First-principles data

r2SCAN predicts that Zn substituting for Si in Zr6FeSi2 (P31m) (1 in 6) has a substitution energy of 1.6 eV.